Calculated properties

delta′-NbN (P63/mmc), +0.8% uniaxial strain along [0001] | DFT (PBEsol) | DOS near E$_F$ (about ±0.2 eV) 0.198 states/eV per atom | mean Fermi speed 4.606 10⁵ m/s | E$_{strain}$ 1.157 meV/atom | σ$_{uniaxial}$ (tensile > 0) 4.619 GPa
HfZrCN (No. 156) | r2SCAN meta-GGA | DOS near E$_F$ (about ±0.2 eV) 0.288 states/eV per atom | mean Fermi speed 5.521 10⁵ m/s